DFT results

With DFT-PBE, we obtain for rhombohedral KNbO3 (R3m) a lowest optical phonon at the zone centre (negative if imaginary) of 173.7 cm⁻¹, a mean electronic relative permittivity of 5.122, a long-wavelength refractive index (mean over directions) of 2.263 and a birefringence (extraordinary less ordinary index) of -0.125. In experiments on KNbO3 (Amm2), the electronic permittivity is 4.69, the refractive index is 2.33 (at 633 nm) and the size of the birefringence is 0.1478 (single crystal).
Calculations on Si5C3Ge2 (I-4m2) with PET-MAD-S 1.6 (machine-learned potential) yield a lowest optical phonon at the zone centre (negative if imaginary) of 100.9 cm⁻¹.
With MACE-MPA-0 (machine-learned potential), we obtain for rock-salt LaAs (Fm-3m) (-1% biaxial strain in the (001) plane) a lowest optical phonon at the zone centre (negative if imaginary) of 115.6 cm⁻¹.
With DFT (LDA), we obtain for AsI3 (R-3) a lowest optical phonon at the zone centre (negative if imaginary) of 44.38 cm⁻¹.
With SevenNet-0 (machine-learned potential), we obtain for tetragonal NaO₂Pb (P4/mmm) a lowest optical phonon at the zone centre (negative if imaginary) of -100.7 cm⁻¹.
Calculations on antiperovskite CCdNi₃ with DFT-r2SCAN yield a lowest optical phonon at the zone centre (negative if imaginary) of 130.4 cm⁻¹.
Calculations on FeRu (P4/mmm) with DFT-PBEsol (remark: doubtful) yield a lowest optical phonon at the zone centre (negative if imaginary) of 162.5 cm⁻¹.
Calculations on tetragonal NbP (I4₁md) (uniaxial strain ∥ [001]: +3%, transverse dimensions constant) with DFT-PBE yield a lowest optical phonon at the zone centre (negative if imaginary) of 173.3 cm⁻¹.
With DFT-PBEsol, we obtain for orthorhombic Ge₄SSe₂Te (Pmmm) a lowest optical phonon at the zone centre (negative if imaginary) of -118.9 cm⁻¹.
With DFT-PBEsol, we obtain for elpasolite AlF₆K₂Na ((110) in-plane biaxial strain of +3%, no out-of-plane cell relaxation) a lowest optical phonon at the zone centre (negative if imaginary) of 31.84 cm⁻¹, a mean electronic relative permittivity of 1.979 and a long-wavelength refractive index (mean over directions) of 1.407. Measurements on unstrained AlF6K2Na (elpasolite, Fm-3m) find a refractive index of 1.376 (at 589 nm).
Calculations on ferroelectric orthorhombic HfO₂ with DFT-PBEsol yield a lowest optical phonon at the zone centre (negative if imaginary) of 123.7 cm⁻¹, a mean electronic relative permittivity of 5.074 and a long-wavelength refractive index (mean over directions) of 2.252. When HfO2 (phase not stated) is measured, the electronic permittivity is 4 (refractive index squared) and the refractive index is 1.95 (infrared).
With DFT-PBEsol, we obtain for monoclinic AlGaPSb (Pm) a lowest optical phonon at the zone centre (negative if imaginary) of 51.50 cm⁻¹.
With PET-OMat-S+D3(BJ) (machine-learned potential), we obtain for monoclinic HgS₃SeZn₃ (Pm) a lowest optical phonon at the zone centre (negative if imaginary) of 14.19 cm⁻¹.
Calculations on MgTiO3 (I4/mcm) with DFT-PBE yield a lowest optical phonon at the zone centre (negative if imaginary) of -254.5 cm⁻¹.
Calculations on monoclinic C₆NbTa₄Ti (Cm) with PET-OMAD-S (machine-learned potential) yield a lowest optical phonon at the zone centre (negative if imaginary) of 100.2 cm⁻¹.
Calculations on tetragonal Ge₂Ru₂Th (I4/mmm) with DFT-r2SCAN yield a lowest optical phonon at the zone centre (negative if imaginary) of 87.84 cm⁻¹.